DFT results

[PBEsol] MgLaNi2P2 (P-3m1), (11-20) surface, 7.9 Å film: mean density of states in a window of roughly ±0.2 eV centred on EF = 0.612 states/eV per atom
[r2SCAN] Rh2InSn, thin (100)-oriented layer, film thickness ~9 Å, {110}-oriented with respect to the parent cubic axes, Mg in place of the outermost In: mean density of states in a window of roughly ±0.2 eV centred on EF = 0.625 states/eV per atom
[HSE06] ZrCu2In (Fm-3m): mean density of states in a window of roughly ±0.2 eV centred on EF = 0.262 states/eV per atom, Fermi velocity averaged over the Fermi surface = 8.666 10⁵ m/s
[PBEsol] BaIr (R-3m), (11-20) surface, 6.5 Å film (remark: doubtful): mean density of states in a window of roughly ±0.2 eV centred on EF = 0.896 states/eV per atom
[r2SCAN] TaRh3 (R-3m, no. 166), (0001) face, 11.0 Å slab: mean density of states in a window of roughly ±0.2 eV centred on EF = 0.935 states/eV per atom
[HSE06] Au2In (Cmc21, no. 36), (100) face, 4.4 Å slab (remark: doubtful: the cells may differ in a second way, such as a distortion that only some of them made, so their differences needn't come from the stated change): mean density of states in a window of roughly ±0.2 eV centred on EF = 0.287 states/eV per atom
[PBEsol] Mo (Pm-3n): mean density of states in a window of roughly ±0.2 eV centred on EF = 0.570 states/eV per atom
[HSE06] FePtNi2 (I4/mmm, no. 139), (100) face, 5.5 Å slab (remark: doubtful: the cells may be in different spin or electronic states, so their differences needn't come from the stated change): mean density of states in a window of roughly ±0.2 eV centred on EF = 0.283 states/eV per atom, spin polarization ratio near the Fermi energy = -4.42 %, highest spin moment of any atom = 3.619 μ_B